First-principles data

1. amorphous In2O3, reaction In-O + HBr → In-Br + H-O of one molecule with one In-O bond, at one 2.24 Å bond picked as typical, with the attacked In bonded to 6 O, and the leaving O to 4 In at angles of 90°, 110° and 167° to the bond: r2SCAN+rVV10 (remark: this method missed its lab check on reaction energies; a learned potential made the glass; other bonds change too; the search is unsure in glasses with a metal; the molecule falls apart with no barrier; the energy may include a settling of the glass) product-state energy with the free molecule plus empty glass as the zero of energy (negative = more stable) 1.54 eV